Computed values

Within PET-MAD-S 1.6 (machine-learned potential), the (001) facet of AlAu (P4/nmm) (10.5 Å thin film) is found to have a surface energy σ of 0.70 J m⁻².
Within r2SCAN, a (111) film of Y2Ni6B (about 9 Å thick (on the ordered crystal's own axes), with La for the outermost Y) is found to have a work function of 2.93 eV.
Within HSE06, a Nb dopant on a Ti site in A15 PdTi$_{3}$ (on 1 of 24 sublattice sites) is found to have a substitution energy of -0.03 eV.
Within HSE12s, a free-standing 2D crystal of TiCu$_{2}$Te$_{3}$ (P2$_{1}$/m) (1-layer) (remark: doubtful) is found to have a computed band gap of 0.49 eV.
Within optB88-vdW, a film with its surfaces parallel to the (100) planes of Al$_{2}$BaS$_{4}$ (thickness ≈ 8 Å, indices referred to the ordered cell, O substituted for the outermost S) is found to have a VBM depth below vacuum of 5.81 eV.
Within MACE-MPA-0 (machine-learned potential), Sc$_{5}$C (R$\bar{3}$m) is found to have a wavenumber of the lowest-lying optical phonon at the Brillouin zone centre (negative if imaginary) of 57.98 cm^-1.
Neutral interstitial H in Ga$_{3}$Sr$_{2}$ (Cmcm) (supercell size: 50 atoms) was studied in r2SCAN+SOC, where its density of states N(E) averaged over approximately E$_{F}$ ± 0.4 eV equals 0.536 states/eV per atom.
A K dopant on a Cs site in Au$_{2}$AgCsSe$_{2}$ (C2/m) (on 1 of 6 sublattice sites) was studied in HSE06, where its computed largest energy gap near the Fermi level equals 2.520 eV and its computed HOMO-LUMO gap equals 2.520 eV.
The (100) facet of Sn$_{2}$ZrHfS$_{8}$ (I$\bar{4}$m2) (8.3 Å thin film) was studied in LDA, where its CBM depth below vacuum equals 5.56 eV.
A Mn dopant on a Fe site in Fe$_{2}$LiKCs$_{4}$F$_{12}$ (R$\bar{3}$m) (on 1 of 4 sublattice sites) was studied in DSH, where its computed HOMO-LUMO gap equals 8.914 eV, its net spin magnetization integrated over the cell equals 19 μ_B and its highest spin magnetic moment among all atomic sites equals 4.458 μ_B.
A free-standing 2D crystal of AsSe$_{2}$ (C2/m) (5-layer stack) was studied in vdW-DF2, where its CBM depth below vacuum equals 4.65 eV.
A neutral Na vacancy defect in CdNa$_{2}$Br$_{4}$ (Cmmm) (supercell size: 28 atoms) was studied in r2SCAN, where its net spin magnetization integrated over the cell equals 1 μ_B and its highest spin magnetic moment among all atomic sites equals 0.090 μ_B.
The (100) facet of Ga$_{5}$As$_{3}$Sb$_{2}$ (I$\bar{4}$m2) (6.2 Å thin film) was studied in HISS, where its CBM depth below vacuum equals 4.59 eV.
ZnNbTi$_{2}$ (P4/mmm) was studied in mBEEF, where its density of states N(E) averaged over approximately E$_{F}$ ± 0.4 eV equals 0.996 states/eV per atom.
Hf4TiC2N3 (Immm) was studied in PBEsol, where its elastic-constant Debye temperature T$_{D}$ equals 583.7 K.
In$_{5}$Zn$_{2}$Zr$_{4}$ (P2/m) was studied in r2SCAN, where its mean Zr–neighbor distance (12 nearest neighbors) equals 3.088 angstrom.